Simulation summary

r2SCAN+rVV10 run on GeO (Pmn21), two-dimensional structure, 2 ML finished: cleavage energy = 0.45 J/m2
r²SCAN run on K2Na2Ag2SbBi (Pm) finished: energy of formation = -0.41 eV/atom
HSE06 run on InGeO3(10-10) surface (P-31m), 13.9 Å thin film finished: ionization energy = 6.21 eV
r²SCAN run on AuBi2As (R3m), germanium dopant on an arsenic site (GeAs), 1/7 substitution finished: density of states within about 0.4 eV of the Fermi level = 0.427 states/eV per atom
MS0 run on Mg4Hg6Te5S3Se2 (C2) (remark: doubtful: it includes the strain energy of another functional's geometry) finished: energy of mixing from Mg2Hg3S4Se and Mg2Hg3Te4Se in the I-4m2 structure = 35.97 meV/atom
TASK run on HfZrSnS6 (R3), two-dimensional structure, layer number N = 1 finished: ionization energy = 7.11 eV
MACE-MPA-0 (machine-learned potential) run on MgGa2S2Te2 (P1) finished: bulk modulus = 33 GPa
r²SCAN run on Ag3SbS2Se2 (C2), bromine dopant on a sulfur site (BrS), 1/8 substitution finished: substitution energy = -0.28 eV